Relaxed structures from a DFT study of these cases:
- bis(ethylcyclopentadienyl)ruthenium adsorbed on a full inhibitor layer of octylphosphonic acid (bound by OctPO3H2 → PC8H18O3* + ½ H2; 5.7 per nm²) on bare Ru(0001)
- the reaction [C8H18O3P]H* + Ru(EtCp)2 → [C8H18O3P]Ru(EtCp)* + EtCpH (Ru(EtCp)2 = bis(ethylcyclopentadienyl)ruthenium) at a full inhibitor layer of octylphosphonic acid (bound by OctPO3H2 → PC8H18O3* + ½ H2; 5.7 per nm²) on bare Ru(0001)
- the reaction Ru(EtCp)2 → C14H17Ru* + H* (by C-H scission; Ru(EtCp)2 = bis(ethylcyclopentadienyl)ruthenium) at a full inhibitor layer of octylphosphonic acid (bound by OctPO3H2 → PC8H18O3* + ½ H2; 5.7 per nm²) on bare Ru(0001)
- bis(ethylcyclopentadienyl)ruthenium adsorbed on a full inhibitor layer of octylphosphonic acid (bound by OctPO3H2 → PC8H18O3* + ½ H2; 5.7 per nm²), less one molecule per cell, on bare Ru(0001)
- the reaction Ru(EtCp)2 → C14H17Ru* + H* (by C-H scission; Ru(EtCp)2 = bis(ethylcyclopentadienyl)ruthenium) at a full inhibitor layer of octylphosphonic acid (bound by OctPO3H2 → PC8H18O3* + ½ H2; 5.7 per nm²), less one molecule per cell, on bare Ru(0001)
- the reaction [C8H18O3P]H* + Ru(EtCp)2 → [C8H18O3P]Ru(EtCp)* + EtCpH (Ru(EtCp)2 = bis(ethylcyclopentadienyl)ruthenium) at a full inhibitor layer of octylphosphonic acid (bound by OctPO3H2 → PC8H18O3* + ½ H2; 5.7 per nm²), less one molecule per cell, on bare Ru(0001)

They can include metastable forms and reference structures, such as a clean host or a free molecule. Learned potentials proposed many of the starting structures, and made any amorphous part.

A slab (C86H180O27P9Ru101), relaxed in r2SCAN+rVV10 with the first 50 atoms held:
403
Lattice="13.485 0 0 -6.7425 11.6784 0 0 0 40" pbc="T T F"
Ru 0 1.557 6
Ru 2.697 1.557 6
Ru 5.394 1.557 6
Ru 8.091 1.557 6
Ru 10.788 1.557 6
Ru -1.349 3.893 6
Ru 1.348 3.893 6
Ru 4.045 3.893 6
Ru 6.742 3.893 6
Ru 9.439 3.893 6
Ru -2.697 6.229 6
Ru 0 6.229 6
Ru 2.697 6.229 6
Ru 5.394 6.229 6
Ru 8.091 6.229 6
Ru -4.046 8.564 6
Ru -1.349 8.564 6
Ru 1.348 8.564 6
Ru 4.045 8.564 6
Ru 6.742 8.564 6
Ru -5.394 10.9 6
Ru -2.697 10.9 6
Ru 0 10.9 6
Ru 2.697 10.9 6
Ru 5.394 10.9 6
Ru 1.348 0.779 8.126
Ru 4.045 0.779 8.126
Ru 6.742 0.779 8.126
Ru 9.439 0.779 8.126
Ru 12.136 0.779 8.126
Ru 0 3.114 8.126
Ru 2.697 3.114 8.126
Ru 5.394 3.114 8.126
Ru 8.091 3.114 8.126
Ru 10.788 3.114 8.126
Ru -1.349 5.45 8.126
Ru 1.348 5.45 8.126
Ru 4.045 5.45 8.126
Ru 6.742 5.45 8.126
Ru 9.439 5.45 8.126
Ru -2.697 7.786 8.126
Ru 0 7.786 8.126
Ru 2.697 7.786 8.126
Ru 5.394 7.786 8.126
Ru 8.091 7.786 8.126
Ru -4.046 10.121 8.126
Ru -1.349 10.121 8.126
Ru 1.348 10.121 8.126
Ru 4.045 10.121 8.126
Ru 6.742 10.121 8.126
Ru 2.7 1.55 10.231
Ru 8.098 1.554 10.245
Ru -1.352 3.899 10.248
Ru 1.35 3.894 10.229
Ru 4.055 3.902 10.249
Ru -5.399 10.895 10.25
Ru -0.005 1.552 10.253
Ru 5.397 1.556 10.253
Ru 10.789 1.562 10.26
Ru 6.746 3.898 10.261
Ru 9.441 3.904 10.257
Ru -2.696 6.238 10.276
Ru -0.004 6.23 10.251
Ru 2.705 6.226 10.266
Ru 5.399 6.233 10.283
Ru 8.094 6.235 10.278
Ru -4.046 8.556 10.273
Ru -1.36 8.557 10.269
Ru 1.349 8.558 10.257
Ru 4.053 8.559 10.278
Ru 6.741 8.552 10.27
Ru -2.697 10.895 10.256
Ru -0.001 10.892 10.253
Ru 2.702 10.894 10.257
Ru 5.392 10.894 10.256
Ru 2.699 3.103 12.232
Ru 1.361 0.781 12.27
Ru 4.055 0.784 12.286
Ru 6.754 0.784 12.279
Ru 9.444 0.775 12.287
Ru 12.124 0.784 12.294
Ru 0.013 3.125 12.268
Ru 5.396 3.102 12.282
Ru 8.114 3.095 12.262
Ru 10.812 3.145 12.288
Ru 1.329 5.429 12.261
Ru 4.051 5.449 12.311
Ru 6.756 5.446 12.327
Ru -1.342 5.455 12.269
Ru 9.454 5.467 12.325
Ru -0.005 7.776 12.294
Ru 2.696 7.769 12.305
Ru 5.415 7.777 12.343
Ru 8.085 7.785 12.296
Ru -4.052 10.132 12.288
Ru -1.347 10.121 12.289
Ru 1.351 10.098 12.272
Ru 4.051 10.126 12.303
Ru 6.738 10.12 12.279
Ru -2.72 7.791 12.357
O 8.254 3.044 14.317
O 2.715 3.074 14.269
O 1.145 5.363 14.344
O 1.417 10.007 14.348
O -1.322 10.249 14.332
O 6.765 10.224 14.339
O 1.37 0.745 14.405
O 4.2 0.783 14.359
O 6.726 0.769 14.408
O 12.039 0.909 14.409
O 11.067 3.306 14.403
O 0.104 7.676 14.434
O 0.045 2.948 14.541
O 6.897 5.108 14.537
O 3.955 5.334 14.524
O 9.386 5.37 14.51
O 3.968 10.206 14.506
O -4.193 10.275 14.541
O 9.27 0.596 14.587
H 0.756 2.247 14.636
O 5.229 3.231 14.604
H 5.935 3.973 14.622
H 8.294 0.873 14.653
O 2.576 7.437 14.722
O 5.226 8.025 14.712
O -3.163 8.087 14.696
H 4.754 8.926 14.711
H -3.924 9.282 14.733
P 5.439 0.021 14.83
H 3.274 6.701 14.759
P 12.092 2.329 14.923
P 3.797 3.872 14.936
P 8.259 4.431 14.931
P 2.606 10.71 14.95
P -5.556 11.001 14.909
P 1.158 6.728 14.98
H -2.997 5.749 15.455
H -0.622 8.392 15.513
H 6.161 5.71 15.676
O 7.554 7.998 15.847
P -2.566 7.752 16.045
P 6.108 7.755 16.015
O -2.36 6.203 16.124
O 5.774 6.278 16.419
O -1.2 8.425 16.351
C -1.372 11.554 16.629
C 11.973 2.25 16.709
C 3.401 3.585 16.667
H 2.307 3.664 16.671
C 8.246 4.061 16.699
C 0.964 6.409 16.742
C 2.354 10.56 16.718
C -5.879 11.015 16.672
H 6.521 11.171 16.665
H 3.602 2.514 16.795
H 8.94 3.217 16.791
H -0.081 6.102 16.834
H 1.263 10.575 16.823
H -2.44 11.412 16.833
H 10.912 2.039 16.866
H 7.248 3.63 16.862
H 1.558 5.506 16.91
H -0.911 10.592 16.865
H 12.504 1.349 17.025
H 2.657 9.539 16.957
H -5.735 9.985 17.005
H -1.513 4.362 17.202
H -3.639 9.438 17.227
H 5.299 9.678 17.238
H 1.333 1.351 17.324
H 5.553 1.943 17.289
H 4.273 8.254 17.399
C -3.495 8.373 17.447
C 5.311 8.599 17.394
H 9.384 0.876 17.475
H 7.019 1.006 17.456
H 8.034 6.043 17.536
H -4.484 7.918 17.454
C 5.929 0.951 17.555
C -1.101 3.427 17.588
H -0.009 3.535 17.585
H 3.806 5.467 17.634
H 0.826 8.398 17.583
H 4.057 11.529 17.642
H 2.57 0.175 17.723
C 1.487 0.318 17.653
C 2.965 11.535 17.71
H 5.078 4.299 17.834
C 3.988 4.401 17.803
C 8.545 5.106 17.767
H 9.617 5.32 17.778
C 1.307 7.445 17.804
H 2.389 7.618 17.816
C 5.994 8.217 18.71
H 7.042 8.537 18.684
H -1.735 8.592 18.683
H 6.01 7.124 18.796
C -2.759 8.22 18.778
H 13.242 0.202 18.92
C 0.845 0.074 19.017
C 5.537 0.598 18.99
H 10.78 3.139 18.977
C -1.607 3.158 19.003
H -2.685 7.157 19.035
H 4.439 0.591 19.05
H 2.293 4.024 19.069
C 3.389 3.976 19.134
H 7.007 4.52 19.144
C 8.102 4.601 19.134
H -0.22 6.778 19.145
C 2.525 11.165 19.119
C 0.859 6.965 19.178
H -0.903 11.238 19.188
H 1.428 11.175 19.159
H 12.179 2.143 19.292
H 3.625 2.921 19.324
H 8.474 3.578 19.285
H 2.815 10.127 19.313
H -5.754 10.695 19.276
H 1.326 5.997 19.396
H -3.469 10.041 19.675
H 5.782 2.527 19.935
H -1.51 5.128 19.891
H 4.26 8.491 19.945
C 5.312 8.802 19.938
C -3.452 8.968 19.91
H 5.307 9.898 19.876
H 1.128 1.983 19.996
H -4.5 8.651 19.977
H 9.52 1.41 20.073
C 6.075 1.484 20.104
H 7.172 1.473 20.1
C -1.161 4.11 20.102
H -0.065 4.163 20.129
H 3.594 5.875 20.128
H 8.213 6.5 20.147
H 0.665 8.894 20.12
C 9.813 0.364 20.234
H 10.911 0.353 20.212
C 1.339 0.921 20.178
H 2.43 0.835 20.261
C 3.861 4.823 20.304
C 8.554 5.468 20.299
H 9.651 5.508 20.319
C 1.162 7.933 20.312
H 2.237 8.151 20.336
H 4.958 4.797 20.357
C 5.965 8.369 21.245
H 7.023 8.66 21.236
H -1.729 9.078 21.194
H 5.951 7.273 21.311
C -2.776 8.751 21.255
H 13.09 0.564 21.4
H 4.457 1.035 21.441
H 10.704 3.626 21.43
C 0.697 0.474 21.485
C 5.555 1.015 21.459
C -1.684 3.646 21.456
H -2.747 7.674 21.469
H -1.375 2.604 21.61
H 2.183 4.378 21.571
C 3.28 4.361 21.63
H 6.946 4.957 21.631
C 8.044 4.954 21.638
H -0.339 7.166 21.641
H -5.847 11.082 21.625
H -0.917 11.636 21.598
H 1.487 11.571 21.607
C 2.585 11.568 21.595
C 0.732 7.398 21.67
H 2.877 10.52 21.727
H 3.55 3.309 21.796
H 8.334 3.9 21.754
H 1.239 6.444 21.859
H -3.446 10.551 22.236
H -4.521 9.177 22.436
C -3.462 9.467 22.411
H 5.303 10.055 22.407
H 5.768 2.869 22.541
H 4.231 8.668 22.477
C 5.29 8.959 22.475
H 0.93 2.295 22.622
H -1.574 5.505 22.552
H 0.495 9.307 22.636
C 1.17 1.227 22.719
C 6.043 1.812 22.659
H 7.139 1.79 22.7
H 9.544 1.75 22.669
C -1.226 4.469 22.651
H -0.129 4.523 22.664
H 3.45 6.241 22.672
H 8.257 6.802 22.724
C 9.843 0.699 22.775
H 10.941 0.7 22.766
H 2.265 1.17 22.783
C 3.737 5.19 22.82
C 8.541 5.747 22.837
C 1.006 8.352 22.823
H 4.834 5.182 22.869
H 9.639 5.73 22.855
H 2.077 8.593 22.855
H -1.775 9.462 23.745
C 5.927 8.529 23.789
H 6.989 8.808 23.784
C -2.829 9.156 23.759
H 12.955 0.734 23.933
H 4.377 1.322 23.921
H 5.902 7.434 23.866
H -2.827 8.068 23.911
C 0.563 0.678 24.003
C 5.473 1.284 23.971
H -1.395 2.841 24.036
C -1.718 3.886 23.969
H 10.67 3.856 23.961
H 5.729 0.221 24.07
H 8.252 0.152 24.109
C 9.349 0.152 24.107
H 2.076 4.701 24.089
C 3.172 4.689 24.141
H 6.91 5.257 24.143
H -0.488 7.542 24.13
H -5.939 11.29 24.081
C 8.006 5.218 24.16
C 0.573 7.807 24.176
H 2.902 10.778 24.186
H 3.453 3.638 24.276
H 8.262 4.155 24.253
H 1.106 6.87 24.38
H -3.524 10.907 24.792
H -4.587 9.522 24.932
C -3.531 9.82 24.934
H 5.265 10.231 24.919
H 4.195 8.848 25.016
C 5.253 9.139 25.011
H 5.699 3.107 25.124
H 0.329 9.752 25.099
C 5.959 2.047 25.194
H 0.785 2.469 25.205
C -1.233 4.651 25.19
H -0.14 4.69 25.223
H -1.584 5.686 25.179
H 3.332 6.554 25.24
C 9.865 0.92 25.315
C 1.037 1.407 25.252
H 7.046 1.983 25.289
H 9.566 1.971 25.273
C 3.642 5.508 25.333
H 8.284 7.048 25.286
C 0.807 8.791 25.313
H 10.958 0.896 25.36
H 2.123 1.333 25.359
H 4.733 5.495 25.414
H 9.621 5.907 25.429
C 8.532 5.986 25.363
H 1.874 8.988 25.452
H 5.52 1.654 26.114
H -1.579 4.187 26.116
H 9.484 0.5 26.249
H 0.585 0.994 26.157
H 3.237 5.124 26.27
H 8.113 5.613 26.301
H 0.41 8.42 26.258
C 5.905 8.725 26.323
C -2.904 9.467 26.275
H -1.862 9.793 26.322
H -2.91 8.385 26.435
H 6.955 9.03 26.351
H 5.875 7.64 26.451
H -3.439 9.931 27.106
H 5.405 9.177 27.182
H 1.095 5.44 27.465
H 3.232 7.778 27.528
H -1.524 5.995 27.76
C 0.686 6.305 27.967
C -0.705 6.6 28.116
H 3.417 5.405 28.465
C 1.443 7.361 28.574
C 2.931 7.523 28.552
C -0.819 7.837 28.821
H 4.785 6.444 28.871
C 3.712 6.299 29.017
H -1.74 8.332 29.089
C 0.501 8.304 29.098
H 3.198 8.385 29.171
H -0.5 3.02 29.539
H 0.758 9.218 29.612
H -2.06 3.682 29.991
H 3.524 6.107 30.073
Ru 0.193 6.376 30.084
C -1.096 3.357 30.392
H 1.756 4.023 30.819
H 11.684 1.357 30.882
C -0.416 4.52 31.039
C 0.998 4.691 31.201
C 12.182 2.198 31.369
C -1.051 5.62 31.701
H -0.347 1.846 31.76
H -2.118 5.781 31.763
C 1.229 5.889 31.943
H 11.572 2.51 32.218
H 2.191 6.286 32.231
C -0.041 6.467 32.251
H -0.205 7.377 32.805

A slab (C86H180O27P9Ru101), relaxed in r2SCAN+rVV10 with the first 50 atoms held:
403
Lattice="13.485 0 0 -6.7425 11.6784 0 0 0 40" pbc="T T F"
Ru 0 1.557 6
Ru 2.697 1.557 6
Ru 5.394 1.557 6
Ru 8.091 1.557 6
Ru 10.788 1.557 6
Ru -1.349 3.893 6
Ru 1.348 3.893 6
Ru 4.045 3.893 6
Ru 6.742 3.893 6
Ru 9.439 3.893 6
Ru -2.697 6.229 6
Ru 0 6.229 6
Ru 2.697 6.229 6
Ru 5.394 6.229 6
Ru 8.091 6.229 6
Ru -4.046 8.564 6
Ru -1.349 8.564 6
Ru 1.348 8.564 6
Ru 4.045 8.564 6
Ru 6.742 8.564 6
Ru -5.394 10.9 6
Ru -2.697 10.9 6
Ru 0 10.9 6
Ru 2.697 10.9 6
Ru 5.394 10.9 6
Ru 1.348 0.779 8.126
Ru 4.045 0.779 8.126
Ru 6.742 0.779 8.126
Ru 9.439 0.779 8.126
Ru 12.136 0.779 8.126
Ru 0 3.114 8.126
Ru 2.697 3.114 8.126
Ru 5.394 3.114 8.126
Ru 8.091 3.114 8.126
Ru 10.788 3.114 8.126
Ru -1.349 5.45 8.126
Ru 1.348 5.45 8.126
Ru 4.045 5.45 8.126
Ru 6.742 5.45 8.126
Ru 9.439 5.45 8.126
Ru -2.697 7.786 8.126
Ru 0 7.786 8.126
Ru 2.697 7.786 8.126
Ru 5.394 7.786 8.126
Ru 8.091 7.786 8.126
Ru -4.046 10.121 8.126
Ru -1.349 10.121 8.126
Ru 1.348 10.121 8.126
Ru 4.045 10.121 8.126
Ru 6.742 10.121 8.126
Ru 2.7 1.551 10.231
Ru 8.098 1.555 10.246
Ru -1.352 3.9 10.247
Ru 1.351 3.895 10.231
Ru -5.398 10.896 10.247
Ru -0.004 1.552 10.251
Ru 5.397 1.556 10.253
Ru 10.788 1.562 10.259
Ru 4.055 3.901 10.25
Ru 6.746 3.898 10.263
Ru 9.44 3.904 10.258
Ru -2.696 6.238 10.276
Ru -0.004 6.229 10.253
Ru 2.705 6.226 10.267
Ru 5.399 6.232 10.283
Ru 8.094 6.234 10.278
Ru -4.046 8.555 10.272
Ru -1.36 8.557 10.269
Ru 1.348 8.558 10.258
Ru 4.052 8.558 10.278
Ru 6.742 8.551 10.268
Ru -2.696 10.896 10.255
Ru -0.001 10.893 10.254
Ru 2.702 10.894 10.256
Ru 5.391 10.894 10.254
Ru 2.7 3.103 12.235
Ru 1.361 0.781 12.266
Ru 4.055 0.784 12.285
Ru 6.754 0.784 12.279
Ru 9.445 0.775 12.286
Ru 12.124 0.783 12.289
Ru 0.013 3.125 12.267
Ru 5.396 3.101 12.285
Ru 8.114 3.095 12.268
Ru 10.812 3.145 12.286
Ru 1.329 5.429 12.266
Ru 4.051 5.448 12.311
Ru 6.756 5.445 12.328
Ru -1.342 5.455 12.269
Ru 9.455 5.467 12.327
Ru -0.005 7.776 12.296
Ru 2.695 7.77 12.306
Ru 5.415 7.777 12.34
Ru 8.085 7.784 12.295
Ru -4.052 10.132 12.284
Ru -1.347 10.121 12.289
Ru 1.351 10.099 12.273
Ru 4.05 10.127 12.302
Ru 6.738 10.119 12.273
Ru -2.719 7.791 12.356
O 8.257 3.045 14.329
O 2.715 3.075 14.277
O -1.323 10.249 14.332
O 6.763 10.221 14.329
O 1.37 0.742 14.397
O 4.198 0.782 14.356
O 6.724 0.769 14.407
O 12.042 0.903 14.4
O 11.067 3.3 14.399
O 1.143 5.366 14.356
O 0.104 7.68 14.439
O 1.416 10.01 14.35
O 0.045 2.948 14.534
O 6.899 5.108 14.542
O 3.954 5.336 14.523
O 9.389 5.371 14.514
O 3.966 10.203 14.511
O -4.194 10.271 14.53
O 9.276 0.598 14.583
H 0.76 2.254 14.633
O 5.225 3.233 14.619
H 5.933 3.972 14.632
H 8.304 0.883 14.653
O 2.576 7.436 14.733
O 5.228 8.02 14.667
O -3.159 8.092 14.692
H 4.74 8.914 14.682
H -3.915 9.277 14.722
P 5.437 0.022 14.828
H 3.27 6.695 14.762
P 12.094 2.322 14.913
P 3.793 3.877 14.945
P 8.261 4.434 14.94
P -5.555 10.997 14.897
P 1.157 6.732 14.991
P 2.604 10.712 14.953
H -3.002 5.76 15.461
H -0.621 8.398 15.515
H 6.161 5.712 15.676
O 7.556 7.994 15.809
P -2.567 7.765 16.045
P 6.108 7.761 15.975
O -2.366 6.216 16.132
O 5.768 6.293 16.406
O -1.201 8.436 16.353
H 6.52 11.172 16.646
C -1.376 11.567 16.627
C 11.975 2.239 16.696
C 3.387 3.608 16.679
H 2.294 3.689 16.673
C 8.25 4.086 16.715
C 2.34 10.579 16.723
C -5.88 11.014 16.657
H 10.916 2.018 16.85
H 3.585 2.539 16.823
H 8.951 3.25 16.822
H -0.087 6.116 16.849
C 0.958 6.424 16.757
H 1.248 10.589 16.813
H -2.443 11.42 16.83
H 7.256 3.652 16.885
H 1.553 5.525 16.935
H -0.907 10.614 16.881
H 12.515 1.346 17.016
H 2.646 9.564 16.98
H -5.737 9.988 16.999
H 5.268 9.706 17.133
H 5.55 1.975 17.218
H -1.521 4.357 17.158
H -3.652 9.464 17.186
H 1.344 1.357 17.27
H 4.257 8.275 17.317
C 5.291 8.632 17.32
H 9.363 0.91 17.443
H -4.49 7.946 17.448
C -3.504 8.406 17.433
C 5.911 0.991 17.53
H 7.004 1.035 17.453
H 8.037 6.09 17.495
C 1.482 0.329 17.624
C -1.117 3.427 17.566
H -0.026 3.535 17.585
H 3.804 5.503 17.616
H 0.825 8.425 17.57
H 2.562 0.177 17.714
C 2.929 11.572 17.711
H 4.023 11.556 17.677
C 3.968 4.439 17.81
C 8.541 5.158 17.761
H 9.613 5.368 17.779
C 1.295 7.472 17.812
H 2.379 7.637 17.837
H 5.055 4.323 17.86
H 7.001 8.62 18.638
C 5.955 8.293 18.655
H -1.753 8.672 18.675
H 5.978 7.203 18.774
C -2.777 8.297 18.773
H 13.215 0.258 18.861
H 10.733 3.149 18.915
C 0.814 0.123 18.98
H 4.388 0.707 19.006
C 5.486 0.697 18.967
C -1.656 3.181 18.971
H 2.249 4.12 19.06
C 3.343 4.054 19.143
H 6.985 4.614 19.137
C 8.079 4.704 19.142
H -0.256 6.845 19.145
H -2.7 7.244 19.066
C 2.444 11.24 19.116
H 1.347 11.265 19.124
C 0.823 7.025 19.191
H -0.972 11.341 19.212
H 12.133 2.176 19.292
H 8.459 3.693 19.343
H 2.715 10.204 19.343
H -5.799 10.752 19.271
H 3.557 3 19.362
H 1.279 6.059 19.439
H -3.51 10.144 19.59
H 5.218 10.004 19.739
H 5.743 2.659 19.834
H -1.589 5.177 19.789
C 5.245 8.912 19.848
H 1.114 2.059 19.891
H 4.2 8.578 19.851
H -4.533 8.759 19.936
C -3.487 9.082 19.869
H 9.445 1.505 20.024
C 1.294 1.001 20.121
C 6.016 1.62 20.054
H 7.112 1.593 20.071
C -1.252 4.167 20.052
H -0.157 4.221 20.122
H 3.578 5.975 20.087
H 8.155 6.648 20.068
H 0.636 8.981 20.078
H 10.812 0.429 20.234
C 9.714 0.46 20.224
H 2.379 0.892 20.242
C 3.812 4.922 20.301
C 8.501 5.628 20.276
H 9.597 5.679 20.317
C 1.115 8.019 20.307
H 2.193 8.223 20.349
H 4.907 4.868 20.377
C 5.887 8.549 21.178
C -2.831 8.933 21.234
H 6.939 8.862 21.172
H -1.785 9.265 21.175
H 12.998 0.734 21.292
H 10.559 3.731 21.327
H 5.895 7.456 21.292
C 0.599 0.624 21.421
C 5.463 1.22 21.418
H 4.366 1.264 21.381
C -1.831 3.759 21.4
H 2.098 4.566 21.55
H -2.8 7.869 21.503
C 9.182 0.035 21.585
H 8.085 0.067 21.57
H 5.707 0.164 21.606
H -1.524 2.728 21.619
C 3.193 4.522 21.632
H 6.868 5.162 21.592
C 7.966 5.175 21.627
H -0.427 7.321 21.625
H -5.975 11.236 21.619
C 0.647 7.53 21.67
H 3.431 3.471 21.843
H 8.266 4.132 21.804
H 2.703 10.663 21.752
H 1.128 6.57 21.895
H -3.553 10.775 22.083
C -3.547 9.706 22.332
H 5.165 10.268 22.252
H 0.856 2.499 22.445
H 5.696 3.112 22.426
H -1.759 5.678 22.379
H 4.127 8.858 22.365
C 5.178 9.176 22.369
H -4.6 9.395 22.363
C 1.045 1.433 22.625
H 9.43 1.921 22.608
H 7.046 2.018 22.644
C 5.95 2.057 22.591
C -1.426 4.648 22.563
H -0.33 4.699 22.623
H 3.402 6.439 22.594
H 8.121 7.075 22.633
H 0.443 9.47 22.588
H 2.132 1.337 22.75
H 10.792 0.833 22.765
C 9.695 0.865 22.752
C 3.649 5.387 22.798
C 8.417 6.031 22.801
C 0.919 8.504 22.809
H 4.745 5.348 22.871
H 9.513 6.032 22.855
H 1.995 8.711 22.869
C 5.799 8.819 23.71
H 6.851 9.135 23.72
C -2.932 9.512 23.71
H -1.882 9.834 23.687
H 12.749 1.083 23.764
H 5.809 7.727 23.828
C 0.348 1.008 23.909
C 5.358 1.591 23.915
H 4.264 1.655 23.856
H 10.413 4.137 23.85
C -1.976 4.166 23.897
H -2.917 8.44 23.951
H 8.066 0.427 24.081
C 9.161 0.376 24.091
H 5.587 0.526 24.054
H -1.66 3.13 24.06
H 1.95 5.024 24.061
C 3.044 4.978 24.135
H 6.75 5.584 24.076
C 7.845 5.552 24.13
H -0.644 7.779 24.081
H -6.189 11.627 24.103
C 0.426 7.997 24.157
H 2.666 10.994 24.201
H 3.285 3.926 24.333
H 8.102 4.495 24.273
H 0.912 7.041 24.383
H -3.721 11.324 24.549
C -3.668 10.261 24.812
H 5.062 10.534 24.774
H 0.611 2.913 24.879
H 4.021 9.129 24.862
C 5.071 9.444 24.891
H -4.704 9.905 24.852
H 5.599 3.442 25.021
H -1.906 6.05 24.968
C 0.764 1.853 25.101
C 5.854 2.383 25.116
C -1.526 5.029 25.063
H -0.435 5.101 25.088
H 3.284 6.901 25.105
H 0.229 9.954 25.073
H 9.454 2.216 25.21
H 6.941 2.316 25.209
H 8.088 7.426 25.193
H 10.792 1.078 25.34
C 9.701 1.153 25.284
H 1.825 1.718 25.336
C 3.525 5.849 25.287
C 8.326 6.367 25.322
C 0.671 8.978 25.294
H 4.611 5.778 25.401
H 9.409 6.283 25.438
H 1.741 9.135 25.457
H 0.186 1.616 25.997
H 5.417 2.017 26.047
H -1.848 4.635 26.028
H 9.292 0.78 26.226
H 3.068 5.563 26.236
H 0.242 8.626 26.235
C 5.677 9.072 26.236
C -3.019 10.101 26.179
H -2.001 10.498 26.177
H 7.863 6.033 26.253
H 6.705 9.437 26.319
H 5.7 7.987 26.367
H -2.96 9.046 26.463
H 0.882 4.004 26.672
H -3.581 10.625 26.955
H 5.107 9.496 27.064
H -0.036 6.483 27.211
H 11.025 2.613 27.501
H 3.701 3.122 27.53
C 0.889 4.489 27.634
C 0.41 5.803 27.92
H 11.506 0.278 28.018
H -0.353 0.959 28.012
H 10.164 5.118 27.987
H 1.656 1.884 28.289
C 11.083 3.127 28.448
C 12.405 0.42 28.621
H 4.125 1.794 28.618
C 3.609 2.754 28.554
C 10.625 4.456 28.704
C 1.415 3.921 28.838
H 6.071 11.113 28.846
C 2.135 2.618 28.943
Ru -0.716 4.359 29.104
H 4.123 3.462 29.207
C 0.637 6.057 29.306
C 11.605 2.583 29.666
H 0.397 6.969 29.831
C 12.1 1.19 29.898
C 1.255 4.9 29.869
H 2.05 2.233 29.964
C -2.626 4.743 30.082
H 11.342 0.644 30.474
H -0.495 1.229 30.532
H -2.877 5.661 30.59
C -2.02 3.593 30.671
H 1.568 4.784 30.896
H -1.738 3.485 31.707
